Calculated properties

SrCa3Mg in Pm-3m was studied in DFT-PBEsol, where its density of states within about 0.4 eV of the Fermi level equals 1.115 states/eV per atom. BaSrPt2Ga2 in P-3m1 was studied in r2SCAN+SOC, where its density of states within about 0.4 eV of the Fermi level equals 0.628 states/eV per atom. Pd3NiSe4 in P42/m was studied in v2-sregTM (remark: doubtful: the average over energy may be far from the value at the Fermi level itself, and can even change the other way), where its density of states within about 0.4 eV of the Fermi level equals 0.574 states/eV per atom. Within mBEEF, ScFe2Pt9 in P4/mmm (remark: not the ground state) is found to have a density of states within about 0.4 eV of the Fermi level of 0.721 states/eV per atom, a spin polarisation near the Fermi level of -8.88 % and a largest spin moment on one atom of 3.585 μB. Y4AsPSe2 in P2/m was studied in hybrid DFT (HSE06), where its density of states within about 0.4 eV of the Fermi level equals 0.270 states/eV per atom. MoVS3Se in Pmm2 was studied in HISS, where its density of states within about 0.4 eV of the Fermi level equals 0.300 states/eV per atom. Within DFT (r2SCAN), Ta3B2 in P4/mbm is found to have a density of states within about 0.4 eV of the Fermi level of 0.266 states/eV per atom. CuAg4 in Immm was studied in DFT (r2SCAN), where its density of states within about 0.4 eV of the Fermi level equals 0.262 states/eV per atom. Within DFT-PBEsol, Cd2SnPbAs2Sb2 in C2 is found to have a density of states within about 0.4 eV of the Fermi level of 0.156 states/eV per atom and an energy of mixing from CdSnAsSb and CdPbAsSb in the I212121 structure of -0.063 meV/atom. Within SG4, Zr11ScNb2Rh10 in Cm is found to have a density of states within about 0.4 eV of the Fermi level of 0.761 states/eV per atom. Within HSE12s, a neutral Va_Sc center in Sc2FePt in Fm-3m (supercell size: 32 atoms) is found to have a density of states within about 0.4 eV of the Fermi level of 0.376 states/eV per atom. Within hybrid DFT (HSE06), a Ga_In center (next to 4 In and 8 Ti) in Ti5In3 in Cmmm (1 out of 12) is found to have a density of states within about 0.4 eV of the Fermi level of 0.735 states/eV per atom. A Cl_N center (site 2 of 2) in Nb8CN3 in P-3m1 (1 out of 12) was studied in BEEF-vdW, where its density of states within about 0.4 eV of the Fermi level equals 0.484 states/eV per atom. Si substituting for Mn in Cu2Sb-type MnAlGe in P4/nmm (1 in 8) was studied in hybrid DFT (HSE06), where its density of states within about 0.4 eV of the Fermi level equals 0.287 states/eV per atom, its spin polarisation near the Fermi level equals -12.42 %, its net spin moment of the cell equals 20.45 μB and its largest spin moment on one atom equals 3.464 μB. Within hybrid DFT (HSE06), a neutral Va_Hf center in Hf6In2N in Fm-3m (supercell size: 36 atoms) is found to have a density of states within about 0.4 eV of the Fermi level of 0.593 states/eV per atom. A H_C center (next to 5 Ti and 1 Zr) in TiZrCN in P4mm (1 out of 8) was studied in DFT (r2SCAN), where its density of states within about 0.4 eV of the Fermi level equals 0.320 states/eV per atom. A neutral S_Se center in W3VS6Se2 in Imm2 (supercell size: 24 atoms) was studied in GFN1-xTB (tight binding) (remark: doubtful: it relaxed to a cell whose proportions differ from the given one's by over 8%), where its density of states within about 0.4 eV of the Fermi level equals 0.469 states/eV per atom. As substituting for Sn (next to 6 Nb and 6 Sn) in Nb3TiC2Sn2 in P3m1 (1 in 8) was studied in MS-B86bl, where its density of states within about 0.4 eV of the Fermi level equals 0.483 states/eV per atom. A neutral Zr_i center in Zr2InGa2 in P4/mbm (supercell size: 30 atoms) was studied in vdW-DF3-opt1, where its density of states within about 0.4 eV of the Fermi level equals 0.539 states/eV per atom. A neutral Va_C center (next to 4 Mo, 1 Ta and 1 W) in TaW2Mo3C3 in Cm (supercell size: 27 atoms) was studied in DFT (r2SCAN), where its density of states within about 0.4 eV of the Fermi level equals 0.436 states/eV per atom. A neutral Ti_Ru center (site 2 of 2) in Ti3Ru2 in P4/mmm (supercell size: 40 atoms) was studied in DFT-PBEsol, where its density of states within about 0.4 eV of the Fermi level equals 0.709 states/eV per atom. A neutral Fe_Si center in Nb5Fe4Si4 in I4/m (supercell size: 26 atoms) was studied in r2SCAN+rVV10, where its density of states within about 0.4 eV of the Fermi level equals 0.638 states/eV per atom, its spin polarisation near the Fermi level equals -7.09 %, its net spin moment of the cell equals 19.75 μB and its largest spin moment on one atom equals 2.487 μB. Ca4Mg3 in R-3 was studied in HISS, where its density of states within about 0.4 eV of the Fermi level equals 0.688 states/eV per atom. Within r2SCAN+rVV10, a neutral Si vacancy in Fe3Co4Si in I4/mmm (32-atom cell) is found to have a density of states within about 0.4 eV of the Fermi level of 0.277 states/eV per atom, a spin polarisation near the Fermi level of 14.61 %, a net spin moment of the cell of 59.96 μB and a largest spin moment on one atom of 3.073 μB. A Pd_Au center in ZrAuGe2 in P4/mmm (1 out of 8) was studied in DFT (r2SCAN), where its density of states within about 0.4 eV of the Fermi level equals 0.417 states/eV per atom. A neutral Va_Co center (site 2 of 2) in Co4PtAl5 in P4/mmm (supercell size: 40 atoms) was studied in hybrid DFT (HSE06), where its density of states within about 0.4 eV of the Fermi level equals 0.193 states/eV per atom. Be substituting for In in rock-salt InSe in Fm-3m (1 in 16) was studied in DFT (r2SCAN), where its density of states within about 0.4 eV of the Fermi level equals 0.382 states/eV per atom. As substituting for Si (6-fold site) in Zr2Ni12Si7 in P-3 (1 in 14) was studied in DFT (r2SCAN), where its density of states within about 0.4 eV of the Fermi level equals 0.519 states/eV per atom. A Hg_In center in CoNi2InSb in P-6m2 (1 out of 6) was studied in DFT (r2SCAN) (remark: doubtful: the cells may be in different spin or electronic states, so their differences needn't come from the stated change), where its density of states within about 0.4 eV of the Fermi level equals 0.781 states/eV per atom. A Ga_B center in LaRu2In2B in P4/mmm (1 out of 4) was studied in r2SCAN+SOC, where its density of states within about 0.4 eV of the Fermi level equals 0.394 states/eV per atom. A neutral Cu_Zn center in NiCuZnAl in P4mm (supercell size: 32 atoms) was studied in hybrid DFT (HSE06), where its density of states within about 0.4 eV of the Fermi level equals 0.257 states/eV per atom. Within DFT (r2SCAN), a neutral Va_Zn center in Y2CuZnAs2O2 in P-4m2 (supercell size: 32 atoms) is found to have a density of states within about 0.4 eV of the Fermi level of 0.292 states/eV per atom.